{"compound": "GaAlO3", "space_group": "R3m", "method": "GGA-PBEsol", "a [Å]": 3.076, "c-axis length [Å]": 17.54, "ρ [g/cc]": 5.013, "avg. NN distance r_NN [Å]": 1.888, "minimum first-shell coordination distance d_min of O [Å]": 1.776, "longest O bond length in the first coordination shell [Å]": 2.041}
{"compound": "SiGe", "space_group": "Cm", "system": "+3.6% biaxial strain in the (001) plane", "method": "GGA-PBEsol", "a [Å]": 13.50, "unit-cell edge length b [Å]": 4.074, "c-axis length [Å]": 6.683, "ρ [g/cc]": 3.717, "avg. NN distance r_NN [Å]": 2.421, "minimum first-shell coordination distance d_min of Ge [Å]": 2.413}